First-principles data

| Crystal | Space group | System | Functional | Remark | Result |
|---|---|---|---|---|---|
| zincblende indium phosphide | #216 | O replacing P adjacent to C replacing P, charge 0, Cs symmetry, local vibrational mode: the 6th highest of 6, in a phonon gap | r2SCAN | its lab check passed, but had no case like this; the structure may be metastable in r2SCAN | isotope shift of the harmonic wavenumber (¹⁸O in place of ¹⁶O at the defect's O) -9.9 cm-1 |
| w-aluminum nitride | - | N interstitial adjacent to B replacing Al, charge +2, Cs symmetry, local vibrational mode: the 2nd highest of 5 | r2SCAN | - | isotope shift of the harmonic wavenumber (¹⁰B in place of ¹¹B at the defect's B) 35.7 cm-1 |
| 4H-SiC | P63mc | B on Si's site next to Ga on Si's site, 4H polytype, charge -1, C1 symmetry, local vibrational mode: the 3rd highest of 3, in a phonon gap | r2SCAN | its lab check passed, but had no case like this | isotope shift of the harmonic wavenumber (¹⁰B in place of ¹¹B at the defect's B) 4.5 cm-1; isotope shift of the harmonic wavenumber (¹³C in place of ¹²C at a C 1.68 Å from the defect's B) -7.7 cm-1 |
| zincblende gallium arsenide | - | Ga monovacancy adjacent to Si replacing As, charge -2, C3v symmetry, local vibrational mode: the only one, 2-fold degenerate | r2SCAN | a nearby empty level may soften the modes too much | isotope shift of the harmonic wavenumber (³⁰Si in place of ²⁸Si at the defect's Si) -9.8 cm-1 |